Simulation summary

PET-OMat-S (machine-learned potential) run on YScAgCu in P4mm finished: volume = 20.6 Å3/atom
hybrid DFT (HSE06) run on ordered Sn0.25Si0.75 in Pm, Bi dopant on a Sn site (site 3 of 3), 1/6 substitution finished: substitution energy E_sub = 0.93 eV
r2SCAN+SOC run on CdZn2STe2 in P3m1, (11-20) surface plane, 6.4 Å slab finished: CBM depth below vacuum = 3.57 eV
BEEF-vdW run on ordered HfS1.5Te0.5, neutral Te on the S site (site 3 of 3) in a sheet, 36-atom host supercell, chemical potentials taken from the elemental phases (remark: doubtful: it includes the strain energy of another functional's geometry) finished: ΔE_f = 1.36 eV
hybrid DFT (HSE06) run on ordered Si3.5Ge2.5C in C2 finished: theoretical largest spacing between adjacent energy levels near the Fermi level = 1.071 eV, theoretical E_gap (HOMO-LUMO) = 1.071 eV
DFT (LDA) run on Pb7S6Te in R-3m, Bi dopant on a Pb site (site 1 of 4), Bi doping level: 14.3% finished: theoretical largest spacing between adjacent energy levels near the Fermi level = 0.276 eV, theoretical E_gap (HOMO-LUMO) = 0.000 eV
AM05 run on InGaAl3P5 in P1, neutral Al vacancy (site 2 of 3), supercell of 40 atoms (remark: doubtful: the moment doesn't fit the electron count, so bands are partly filled on this k-mesh) finished: net spin magnetic moment per cell = 1.248 Bohr magnetons, largest atomic spin magnetic moment = 0.153 Bohr magnetons
MVS run on Ca2Pd3Ga in R-3m, neutral Ga on the Pd site, supercell of 24 atoms finished: density of states within about 0.4 eV of the Fermi energy = 0.399 states/eV per atom
HISS run on InGa4Al3Se8 in P3m1, Ge dopant on an Al site (site 1 of 3), 1/12 substitution finished: theoretical E_gap (HOMO-LUMO) = 0.000 eV
MACE-MPA-0 (machine-learned potential) run on Sc2BiO2 in I4/mmm finished: lowest zone-center optical phonon frequency (negative if imaginary) = 49.60 1/cm
r2SCAN+SOC run on Ag2HgGeS3Se in Cm finished: theoretical E_gap = 0.42 eV
DFT-PBEsol run on Y2ScZr3N6 in C2/m, neutral N vacancy (site 2 of 2), 36-atom cell finished: density of states within about 0.4 eV of the Fermi energy = 0.241 states/eV per atom